Computed values

compound, space group, case, functional, remark, result
hydroxylated wurtzite ZnO(0001) surface with a bridging OH density of 5.6 nm⁻², -, "reaction O-H* + O-ZnEt* → (O)2Zn* + C2H6 (later ligand exchange; following O-H* + ZnEt2 → O-ZnEt* + C2H6; the grafted Zn is bonded to one O and one OH of the surface), 1.08 nm² cell", r2SCAN+rVV10, the polar slab has an unscreened field, ΔZPE‡ -0.09 eV
zinc-blende GaAs, F-43m, "C on Ga's site, charge +1, no free-carrier scattering, 1e20 defects/cm³", PBEsol (partly with r2SCAN force constants) + T-matrix and Boltzmann transport, the same calculation in r2SCAN missed its lab check on dopants that give free carriers; the defect's scattering is probably a little low, lattice thermal conductivity at 300 K with defect scattering from force-constant changes only 27.3 W/(m·K)
bare Ru(0001), -, "reaction [C6H6N]* + AlMe3 → Me* + [C6H6N]AlMe2* (AlMe3 = trimethylaluminium) at a full inhibitor layer of aniline (bound by aniline → C6H6N* + ½ H2; 1.9 per nm²), 1.57 nm² cell", r2SCAN+rVV10, not checked against measurements, E(adsorbed products) − E(separated reactants) -1.34 eV
amorphous In-Ga-Zn oxide (In:Ga:Zn = 3:1:1), -, "Zn atom (bonded to 4 O at 1.92 to 2.11 Å), defect-free, quenched sample 3", r2SCAN with semicore states, such values missed their lab check; a learned potential made the glass, ⁶⁷Zn quadrupolar coupling constant C_Q -31.5 MHz